B3LYP-D4/C-PCM predicts that the reaction intermediate for cleavage of the Ga–Sb bond in Ga(OH)$_{2}$(H$_{2}$O)-SbH$_{2}$ (GaSb cluster model) by HBr in aqueous solution (3 further explicit waters, etchant at 1 mol/L, its parts already together, direct path with no adduct; at this point: with the bond whole and no new group other than water on the metal) has a Ga-Sb distance (bond to the leaving group) of 2.668 Å.
DD-RSH-CAM gives $\mathrm{Mo_{i}}$ in ordered In$_{0.125}$Al$_{0.875}$N in Cm (alloy with ordered site occupancies) (remark: a lower state may be missing; this method missed its lab check on levels) an emission width at 300 K (electron capture at charge +3) of 0.59 eV.